crystal; symmetry; method; result
Ca2Zn4AlSn3; C222; r²SCAN; "ρ 5.481 g/cm³; ⟨d_NN⟩ 2.706 Å; a-axis lattice constant 6.182 Å; lattice parameter b 11.51 Å; lattice constant c 6.175 Å; avg. distance from Al to its 8 NNs 2.876 Å"
MgZnGeSiAs4; I-4; PBEsol; "ρ 4.426 g/cm³; ⟨d_NN⟩ 2.420 Å; a-axis lattice constant 5.755 Å; lattice constant c 11.11 Å; avg. distance from Zn to its 4 NNs 2.474 Å; avg. distance from Mg to its 4 NNs 2.572 Å"
Hf3ZrSn2S4Se8; Cm; r2SCAN+D3(BJ); "ρ 6.116 g/cm³; ⟨d_NN⟩ 2.622 Å; a-axis lattice constant 37.14 Å; lattice parameter b 3.734 Å; lattice constant c 6.458 Å; β (conventional cell) 100.0 deg"
Ta2NbW6Al3; Immm; PBEsol; "ρ 14.34 g/cm³; ⟨d_NN⟩ 2.731 Å; a-axis lattice constant 4.481 Å; lattice parameter b 6.305 Å; lattice constant c 13.43 Å; avg. distance from Ta to its 8 NNs 2.745 Å"
ordered ZrTe0.5Se0.5; Amm2; r²SCAN; "ρ 7.296 g/cm³; ⟨d_NN⟩ 2.790 Å; a-axis lattice constant 7.632 Å; lattice parameter b 11.01 Å; lattice constant c 6.323 Å; avg. distance from Te to its 6 NNs 2.906 Å"
NbV5C4; P4/m; r²SCAN; "ρ 6.706 g/cm³; ⟨d_NN⟩ 2.175 Å; a-axis lattice constant 5.772 Å; lattice constant c 2.941 Å; avg. distance from Nb to its 4 NNs 2.255 Å; avg. distance from V to its 4 NNs 2.193 Å"
ordered Al0.5In0.5Sb; Amm2; PBEsol; "ρ 6.377 g/cm³; avg. distance from In to its 8 NNs 3.144 Å; avg. distance from Al to its 8 NNs 3.118 Å"
BaSrAgCuO4; Pmmm; PBEsol; "ρ 6.538 g/cm³; ⟨d_NN⟩ 2.145 Å; a-axis lattice constant 3.526 Å; lattice parameter b 5.721 Å; lattice constant c 5.795 Å; avg. distance from Sr to its 8 NNs 2.645 Å"